r²SCAN+SOC gives Sc₃Sb₂Se (Immm, orthorhombic) (-2.4% strain applied along the [100] axis) a density of states within about 0.2 eV of the Fermi level of 0.363 states/eV per atom, an energy relative to the unstrained cell of 4.263 meV/atom and a uniaxial stress, positive in tension of -2.434 GPa.
HISS gives B₃P₂N (P3m1, trigonal) a calculated band gap of 1.54 eV.
r²SCAN+D3(BJ)-ATM gives TlK₂CsF₄ (Cm, monoclinic) a hole mass (harmonic mean over directions) of 0.846 m_e, a highest zone-centre vibration of the computed cell of 243.2 cm⁻¹ and an energy of mixing from Cs3TlF4 and K3TlF4 in the R3m structure of 40.54 meV/atom.
PET-OMAD-S (machine-learned potential) gives AlB2-type MgB2 (P6/mmm) (+3% uniaxial strain along [11-20], other dimensions held) a lowest optical phonon at the zone centre (negative if imaginary) of 305.3 cm⁻¹.